Crystal  Symmetry  Case  Functional  Result
CuInAl  -  (110)-oriented film, approximately 9 Å thick, with Tl on the outermost In sites  PBE  mean distance to the nearest neighbour 2.613 Å; height between the outermost atoms 7.517 Å; distance from a replaced site to the nearest atom of the rest of the film 2.855 Å
Sb4S3Te3  Cm  sheet, 1 layer  PBE+D3(BJ)  mean distance to the nearest neighbour 2.753 Å; height between the outermost atoms 7.336 Å; lattice constant a 4.059 Å; lattice constant b 7.023 Å
zirconium(001) surface  Fm3̄m  4.5 Å thick film  r2SCAN  mean distance to the nearest neighbour 3.022 Å; distance between the film's outermost nuclei 1.997 Å; shortest distance between two atoms 3.022 Å
ordered In₀.₅Ga₀.₅S₀.₅Se₀.₅  Cm  nanosheet, 2-layer  r2SCAN+D3(BJ)  mean distance to the nearest neighbour 2.443 Å; height between the outermost atoms 13.36 Å; mean spacing of the layers 8.178 Å
Cd2SnO4  Pbam  (010) surface, 10.0 Å film  PBEsol  mean distance to the nearest neighbour 2.095 Å; distance between the film's outermost nuclei 8.591 Å; shortest distance between two atoms 2.034 Å
VGe₂As  R3m  nanosheet, 2-layer  rev-vdW-DF2  mean distance to the nearest neighbour 2.501 Å; height between the outermost atoms 10.91 Å; mean spacing of the layers 6.683 Å
CuPt-ordered InAs₀.₅Sb₀.₅(112̄0) surface  -  4.5 Å thick film  PBE  mean distance to the nearest neighbour 2.687 Å; distance between the film's outermost nuclei 3.138 Å; shortest distance between two atoms 2.633 Å
rock-salt TiC  Fm-3m  (001) surface, 6.4 Å film  PBEsol  mean distance to the nearest neighbour 2.111 Å; distance between the film's outermost nuclei 4.342 Å; shortest distance between two atoms 2.074 Å
ordered Al₀.₅In₀.₅N(112̄0) surface  R3̄m  9.2 Å thick film  LDA  mean distance to the nearest neighbour 2.016 Å; distance between the film's outermost nuclei 7.972 Å; shortest distance between two atoms 1.897 Å
zincblende boron monophosphide(110) surface  -  6.4 Å thick film  LDA  mean distance to the nearest neighbour 1.892 Å; distance between the film's outermost nuclei 5.026 Å; shortest distance between two atoms 1.871 Å
ordered WGe₀.₅Si₁.₅(010) surface  Amm2  6.9 Å thick film  PBE  mean distance to the nearest neighbour 2.543 Å; distance between the film's outermost nuclei 5.189 Å; shortest distance between two atoms 2.478 Å
NbSeSBr₂  P1̄  nanosheet, 1 monolayer  PBE+D3(BJ)  mean distance to the nearest neighbour 2.458 Å; height between the outermost atoms 4.379 Å; lattice constant a 6.559 Å; lattice constant b 11.46 Å